Simulation summary

Within r²SCAN, LaYB$_{4}$C$_{4}$ [P4/mbm] is found to have a width of the transparency window above the lowest plasmon of 0.00 eV, a width of the spectral range with hyperbolic behavior of 0.00 eV, a CIE 1976 a,b chroma of 8, a lightness in CIE L*a*b* colour space of 56, a redness (a*) of 8 and a b* (yellowness/blueness) of 2.
Within r2SCAN+rVV10, Na$_{2}$MgGeTe$_{4}$ [I$\bar{4}$] is found to have a net magnetization of 0.00 μ_B/atom.
Mn2GaGe2N5 [C222] was studied in r²SCAN, where its formation enthalpy equals -0.43 eV per atom.
ZnGaO(BO$_{3}$) [Pnma] was studied in r²SCAN, where its crystal density equals 5.25 g/cc, its decomposition energy ΔE$_{d}$ (compound minus competing phases) equals 52 meV per atom and its atomization energy per atom equals 5.26 eV per atom.
Cd2GaAsS2 [Pmn21, No. 31] was studied in r2SCAN+rVV10, where its mean atomic volume equals 24.1 Å3/atom.
NaCuIn2Te4 [I-42m] was studied in r²SCAN, where its shear elastic modulus equals 12 GPa and its Young's modulus equals 32 GPa.
CsKMg$_{2}$H$_{2}$F$_{4}$ [Pmmm] was studied in r2SCAN+rVV10, where its formation enthalpy equals -2.47 eV per atom.
Within anisotropic Eliashberg theory in r2SCAN, La3YSi8 [P-4m2] (spin-orbit: if heavy) is found to have an anisotropic Migdal–Eliashberg critical temperature T$_{c}$ (r²SCAN, SOC-corrected where applicable) of 2.6 K.
Within r²SCAN, NaTaWSi4O14 [Pc] is found to have a formation enthalpy of -2.83 eV per atom.
pre-perovskite PbTiO3 [I4/m] was studied in r2SCANh, where its ion-clamped dielectric constant equals 5.02, its lowest Γ-point optical vibrational wavenumber equals 23 1/cm and its wavenumber of the highest vibrational mode at the Brillouin zone center with TO–LO splitting equals 857 1/cm. Experiment gives PbTiO3 (P4mm) an electronic permittivity of 6.25.
CuAu-ordered GaAlN2 [P-4m2] (temperature: 300, grain: 20) was studied in r²SCAN, where its lattice contribution to the thermal conductivity at 300 K, maximized over direction (Boltzmann equation, r2SCAN functional) equals 158.49 W m-1 K-1, its κ$_{L}$ (avg., isotopically pure, 300 K, r2SCAN-BTE) equals 154.77 W m-1 K-1, its four-phonon contribution to the total scattering rate of heat-carrying phonons at 300 K (BTE, r2SCAN) equals 2.0 %, its phonon mean free path at 50% cumulative lattice thermal conductivity at 300 K (BTE, r2SCAN) equals 326.2 nm, its r2SCAN-BTE κ$_{l}$ ∥ a at 300 K equals 158.49 W m-1 K-1 and its BTE-calculated b-direction phonon thermal conductivity κ$_{ph}$ at 300 K in r2SCAN equals 158.49 W m-1 K-1.
IrPTe [Pca21] was studied in r²SCAN, where its net magnetization equals 0.00 μ_B/atom.